Calculated properties

Mg2N2Pb (P-3m1) by PBE+D3(BJ) (remark: without LO-TO splitting) → highest zone-center phonon 477 cm⁻¹